{"compound": "Ti3Sb", "space_group": "I4/mcm", "system": "(100) surface, 10.4 Å film", "method": "DFT-HSE06", "work function [eV]": 3.93}
{"compound": "RuMo3", "space_group": "Pm-3n", "method": "DFT-HSE06", "density of states within about 0.4 eV of the Fermi level [states/eV per atom]": 0.851}
{"compound": "Cu2MgSiSSe3(010)", "space_group": "Cm", "system": "7.9 Å thin film", "method": "HSE12", "calculated band gap [eV]": 3.02}
{"compound": "Ga2Mg2S2Se3", "space_group": "P-3m1", "system": "free-standing 2D crystal, layer number N = 1", "method": "DFT (LDA)", "mean electron mass [electron masses]": 0.13}
{"compound": "AsSe2", "space_group": "C2/m", "system": "free-standing 2D crystal, layer number N = 1", "method": "r2SCAN+D3(BJ)", "mean electron mass [electron masses]": 0.36}
{"compound": "TaPd3", "space_group": "P63/mmc", "method": "DFT-r2SCAN", "density of states within about 0.4 eV of the Fermi level [states/eV per atom]": 0.432, "shear modulus (Hill average) [GPa]": 92.19, "Young's modulus (Hill average) [GPa]": 243.5, "elastic constant C11 [GPa]": 389.3, "elastic constant C12 [GPa]": 161.7, "elastic constant C13 [GPa]": 140.1}
{"compound": "CoZn2MgF8", "space_group": "P-1", "method": "DFT (LDA)", "remark": "doubtful: it includes the strain energy of another functional's geometry", "energy of formation [eV per atom]": -2.60}
{"compound": "Ca2Pd6As3", "space_group": "P-62m", "method": "DFT-HSE06", "remark": "doubtful: it includes the strain energy of another functional's geometry", "energy of formation [eV per atom]": -0.86}
{"compound": "Cu2Pt3Mo(101)", "space_group": "P4/mmm", "system": "5.3 Å thin film", "method": "DFT-PBEsol", "density of states within about 0.2 eV of the Fermi level [states/eV per atom]": 0.786}
{"compound": "Pb4SeTe3", "space_group": "Pmmm", "system": "neutral Pb vacancy defect (site 3 of 3), 32-atom supercell, referenced to the pure elements", "method": "DFT-PBEsol", "remark": "doubtful", "defect formation energy [eV]": 2.06}
{"compound": "La8AsTe4S3", "space_group": "R-3m", "system": "neutral La vacancy (next to 3 S and 3 Te), 32-atom cell, from the pure elements", "method": "DFT-r2SCAN", "defect formation energy [eV]": 2.34}
{"compound": "ReOCl4", "space_group": "I4", "system": "neutral Cl vacancy defect, 30-atom host supercell", "method": "HISS", "calculated widest gap near the Fermi level [eV]": 2.193, "calculated gap between filled and empty levels [eV]": 2.193, "net spin moment of the cell [μB]": 6, "largest spin moment on one atom [μB]": 0.810}
{"compound": "BaAl2Po4", "space_group": "I422", "method": "DFT-PBEsol", "elastic constant C33 [GPa]": 56.84, "elastic constant C44 [GPa]": 19.02, "Poisson's ratio (Hill average)": 0.253, "longitudinal speed of sound in a polycrystal [km/s]": 2.581, "transverse speed of sound in a polycrystal [km/s]": 1.483, "elastic Debye temperature [K]": 148.1}
{"compound": "Sn2SSe", "space_group": "Pmc21", "system": "sheet, 2 layers", "method": "rev-vdW-DF2", "remark": "doubtful", "ionization potential [eV]": 4.61}
{"compound": "VCsP2S7", "space_group": "C2", "system": "Ge atom occupying a P lattice site, 1/6 substitution", "method": "DFT-PBEsol", "substitution energy [eV]": -0.09}
{"compound": "K2MgH4Cr2O10", "space_group": "P-1", "system": "Br atom occupying an O lattice site (site 3 of 5), 1/20 substitution", "method": "DFT-PBEsol", "substitution energy [eV]": 2.51}
{"compound": "NiFe3Mn(11-20)", "space_group": "R3m", "system": "8.5 Å thin film", "method": "DFT-PBEsol", "remark": "doubtful", "surface energy [J/m²]": 3.06}
{"compound": "D019 PtCo3(0001)", "space_group": "P6_3/mmc", "system": "6.1 Å thin film", "method": "TASK", "remark": "doubtful", "density of states within about 0.2 eV of the Fermi level [states/eV per atom]": 0.638, "spin polarisation near the Fermi level [%]": -70.20}
{"compound": "Pt3NaO4", "space_group": "Pm-3n", "system": "Mn atom occupying a Pt lattice site, 1/12 substitution", "method": "DFT (LDA)", "density of states within about 0.4 eV of the Fermi level [states/eV per atom]": 0.235, "spin polarisation near the Fermi level [%]": 11.73, "net spin moment of the cell [μB]": 3.544, "largest spin moment on one atom [μB]": 3.150}
{"compound": "RuSmGe", "space_group": "P4/nmm", "method": "DFT-r2SCAN", "calculated band gap [eV]": 0.00}
{"compound": "InGa7P2As6", "space_group": "Cmm2", "system": "Ge substituting for As (site 3 of 3), 1 in 12", "method": "DFT-r2SCAN", "lattice constant a [Å]": 8.003, "lattice constant b [Å]": 7.976, "lattice constant c [Å]": 11.42, "mean distance from the doped site to its 4 nearest neighbours [Å]": 2.434, "change in volume per atom [%]": 0.113}
{"compound": "Bi2EuO4Br", "space_group": "P4/mmm", "system": "Y atom occupying a Eu lattice site, 1/4 substitution", "method": "SevenNet-0 (machine-learned potential)", "substitution energy [eV]": -2.10}
{"compound": "YCaO4(010)", "space_group": "Cm", "system": "5.6 Å thin film", "method": "DFT-HSE06", "density of states within about 0.2 eV of the Fermi level [states/eV per atom]": 0.584}
{"compound": "Ni5Pt3Fe4", "space_group": "Pm", "system": "neutral Ni vacancy defect (site 3 of 3), 24-atom host supercell", "method": "DFT-HSE06", "remark": "doubtful: the cells may be in different spin or electronic states, so their differences needn't come from the stated change", "density of states within about 0.4 eV of the Fermi level [states/eV per atom]": 0.294, "spin polarisation near the Fermi level [%]": -42.63, "net spin moment of the cell [μB]": 36.31, "largest spin moment on one atom [μB]": 3.522}
{"compound": "MoV", "space_group": "P4/nmm", "method": "DFT-PBEsol", "bulk modulus [GPa]": 239}
{"compound": "MgCs4As2", "space_group": "R-3m", "method": "WC", "volume [Å³ per atom]": 45.3}
{"compound": "NiAg2Sr2O2Se2", "space_group": "I4/mmm", "system": "neutral Ag vacancy defect, 36-atom host supercell", "method": "PBEsol+DMFT", "largest lasting moment of a d shell in the paramagnet [μB]": 1.585, "largest instantaneous moment of a d shell [μB]": 1.704}
{"compound": "Bi4AuPd2(10-11)", "space_group": "R-3m", "system": "3.9 Å thin film", "method": "HISS", "density of states within about 0.2 eV of the Fermi level [states/eV per atom]": 0.132}
{"compound": "Mn2Pt3Co4", "space_group": "C2/m", "method": "DFT-r2SCAN", "remark": "doubtful: it relaxed to a cell whose proportions differ from the given one's by over 8%", "net moment [μB per atom]": 1.82}
{"compound": "Rh5Y2P2", "space_group": "P4/mmm", "method": "BLYP", "density of states within about 0.4 eV of the Fermi level [states/eV per atom]": 0.485}
{"compound": "Ga4Ir4Fe4Ti2ZrHf", "space_group": "I-42m", "method": "PET-OMat-S (machine-learned potential)", "bulk modulus [GPa]": 195}
{"compound": "Co5RuTa2", "space_group": "Cmmm", "system": "Ni atom occupying a Ru lattice site, 1/4 substitution", "method": "DFT-HSE06", "substitution energy [eV]": -0.05}